First-principles data

Calculations on the In (101)–ML SnS interface with r2SCAN+rVV10 with HSE06 band edges (remark: this method failed a lab check: a barrier's change between two contacts, against spectra) yield an electron barrier of 0.725 eV and a hole barrier of 1.41 eV.
Calculations on a cubic NbN (100)/cubic SrPo (100) Schottky contact with r2SCAN+rVV10 with HSE06 band edges (remark: this method failed a lab check: a barrier's change between two metals on one substrate) yield an electron barrier of 0.334 eV and a hole barrier of 1.16 eV.
Calculations on an orthorhombic Ag₃Sn (100)/orthorhombic AlInN₂ (100) [wurtzite (11-20)] Schottky contact with r2SCAN+rVV10 with HSE06 band edges (remark: this method failed a lab check: a barrier's change between two metals on one substrate) yield an electron barrier of 0.862 eV and a hole barrier of 1.65 eV.
Calculations on the Ti₂CCl₂–ML GaTe interface with r2SCAN+rVV10 with HSE06 band edges (remark: this method failed a lab check: a barrier's change between two contacts, against spectra) yield an electron barrier of 0.911 eV and a hole barrier of 1.21 eV.
With r2SCAN+rVV10 with HSE06 band edges, we obtain for Pm-3m HoTl(110) on P21/c As2Se3(010) (remark: this method failed a lab check: a barrier's change between two metals on one substrate; 4f levels left out) an electron barrier of 1.14 eV and a hole barrier of 0.827 eV.
With r2SCAN+rVV10 with HSE06 band edges, we obtain for Fm-3m TiN(100) on P2/c YTaO4(010) (remark: this method failed a lab check: a barrier's change between two metals on one substrate) an electron barrier of 0.387 eV and a hole barrier of 5.25 eV.
Calculations on an orthorhombic AuSn₄ (001)/orthorhombic SrH₂ (001) Schottky contact with r2SCAN+rVV10 with HSE06 band edges (remark: this method failed a lab check: a barrier's change between two metals on one substrate) yield an electron barrier of 1.63 eV and a hole barrier of 2.58 eV.
Calculations on Fm-3m Pt(111) on Pmn21 Ag3PS4(010) with r2SCAN+rVV10 with HSE06 band edges (remark: this method failed a lab check: a barrier's change between two metals on one substrate) yield an electron barrier of 1.32 eV and a hole barrier of 0.973 eV.
With r2SCAN+rVV10 with HSE06 band edges, we obtain for a cubic PdCu₃ (110)/orthorhombic ScAlN₂ (100) [wurtzite (11-20)] Schottky contact, lattice match 4 (remark: this method failed a lab check: a barrier's change between two metals on one substrate) an electron barrier of 2.58 eV and a hole barrier of 1.63 eV.
With r2SCAN+rVV10 with HSE06 band edges, we obtain for P63/mmc Mg(10-10) on Pmn21 Cu3PSe4(110) (remark: this method failed a lab check: a barrier's change between two metals on one substrate) an electron barrier of 0.409 eV and a hole barrier of 0.662 eV.
Calculations on a cubic Au (100)/tetragonal Rb₂CaH₄ (001) Schottky contact with r2SCAN+rVV10 with HSE06 band edges (remark: this method failed a lab check: a barrier's change between two metals on one substrate) yield an electron barrier of 0.958 eV and a hole barrier of 3.47 eV.
With r2SCAN+rVV10 with HSE06 band edges, we obtain for P63/mmc Ti2GaN(0001) on I-42d CuGaTe2(103) (remark: this method failed a lab check: a barrier's change between two metals on one substrate) an electron barrier of 0.706 eV and a hole barrier of 0.494 eV.
With r2SCAN+rVV10 with HSE06 band edges, we obtain for a hexagonal La (0001)/tetragonal HfSiO₄ (101) Schottky contact (remark: this method failed a lab check: a barrier's change between two metals on one substrate) an electron barrier of 2.31 eV and a hole barrier of 4.98 eV.
With r2SCAN+rVV10 with HSE06 band edges, we obtain for a cubic Na (110)/orthorhombic Si₂N₂O (110) Schottky contact (remark: this method failed a lab check: a barrier's change between two metals on one substrate) an electron barrier of 3.73 eV and a hole barrier of 2.92 eV.
Calculations on a tetragonal Ti₃Ge (110)/cubic GaSb (110) Schottky contact with r2SCAN+rVV10 with HSE06 band edges (remark: this method failed a lab check: a barrier's change between two metals on one substrate) yield an electron barrier of 0.568 eV and a hole barrier of 0.0467 eV.
With r2SCAN+rVV10 with HSE06 band edges, we obtain for a cubic Na (110)/orthorhombic SrCaSi (100) Schottky contact (remark: this method failed a lab check: a barrier's change between two metals on one substrate) an electron barrier of 0.0573 eV and a hole barrier of 0.784 eV.